{"compound": "T-La2CuO4", "space_group": "I4/mmm", "system": "(001) surface, ending in O over La", "method": "r²SCAN", "filled surface-state level above Ev [eV]": 0.29, "isotropic surface stress f (tensile positive) [N/m]": 4.2}
{"compound": "alpha-GaN", "system": "P_N-Be_Ga pair", "method": "r²SCAN", "remark": "Be_Ga–P_N(+5) can rearrange into a lower defect; Be_Ga–P_N(+5) has rearranged away from the named sites; Be_Ga–P_N(+5) may not be converged; Be_Ga–P_N can rearrange into a lower defect", "(+/5+) defect level above the top of the valence band [eV]": -0.24}
{"compound": "(100)-oriented Ca2TiO4 surface", "space_group": "Pnma, #62", "system": "Ca-terminated, with 2 O beneath, from the bulk band edges", "method": "r²SCAN", "CBM depth below vacuum [eV]": 0.0}
{"compound": "Mo(S1−xSex)2 (x = 0.8855)", "space_group": "R3m, #160", "system": "random-alloy phase", "method": "r²SCAN+rVV10", "cell volume per atom [Å³/atom]": 20}
{"compound": "(100)-oriented Ti3SnO8 surface", "space_group": "P2, #3", "system": "terminated by 2 O, with TiSn beneath, from the bulk band edges", "method": "r²SCAN", "CBM depth below vacuum [eV]": 5.4}
{"compound": "zinc-blende GaSb", "space_group": "F-43m", "system": "Sb vacancy", "method": "r²SCAN", "remark": "v_Sb can rearrange into a lower defect", "metastable (0/+) defect level above the top of the valence band [eV]": 0.27}
{"compound": "Ca3SrIrO6", "space_group": "R-3c, #167", "system": "random-alloy phase", "method": "HSE06", "theoretical band gap Eg [eV]": 1.3}
{"compound": "LaCrTeO6", "space_group": "P-31c, #163", "method": "r²SCAN+U", "cell volume per atom [Å³/atom]": 13}
{"compound": "Ga2TeSe2", "space_group": "I41md, #109", "system": "Se_Te, Δμ at the growth limit of lowest defect ΔHf", "method": "r²SCAN+rVV10 with HSE06 band edges", "remark": "further charges may be stable", "formation energy (EF = Eg/2) [eV]": 0.18}
{"compound": "AlSb0.891As0.109", "space_group": "F-43m", "system": "random alloy", "method": "r²SCAN+rVV10", "E_form [eV atom⁻¹]": -0.3}
{"compound": "(110)-oriented In3GaP4 surface", "space_group": "P-43m, #215", "system": "InGaP2-terminated, with P beneath, from the bulk band edges", "method": "HSE06", "ionization potential [eV]": 5.7}
{"compound": "(0001)-oriented Bi4As2S3 surface", "space_group": "P-3m1, #164", "system": "S-terminated, with Bi beneath", "method": "r²SCAN+rVV10", "specific surface energy [J m-2]": 0.1}